TASK on r2SCAN geometries run on cerium-doped cubic SrTiO3 (space group Pm-3m), 12.5% Ti-site substitution, 2.1×10²¹ cm⁻³, periodic dopants in charge state q = 0, undoped lattice parameters from r2SCAN, w/o SOC (remark: not checked against measurements; forms that distort the whole host were lower) finished: valence-band shift ΔEv relative to the undoped crystal, aligned at the host cores = -0.083 eV, fraction of spectral weight preserved at the valence band edge = 98 %, Ce contribution to the valence band maximum = 0.0 %, conduction-band shift ΔEc relative to the undoped crystal, aligned at the host cores = 0.091 eV, spectral weight retained by the conduction band edge = 62 %, Ce contribution to the conduction band minimum = 0.1 %
TASK on r2SCAN geometries run on Be-substituted GaP (F-43m, Ga-site dopant fraction 6.25%, dopant concentration 1.5×10²¹ cm⁻³), periodic dopants in charge state q = 0, undoped lattice parameters from r2SCAN, w/o SOC (remark: not checked against measurements) finished: valence-band shift ΔEv relative to the undoped crystal, aligned at the host cores = 0.099 eV, fraction of spectral weight preserved at the valence band edge = 98 %, Be contribution to the valence band maximum = 1.0 %, conduction-band shift ΔEc relative to the undoped crystal, aligned at the host cores = 0.091 eV, spectral weight retained by the conduction band edge = 96 %, Be contribution to the conduction band minimum = 0.8 %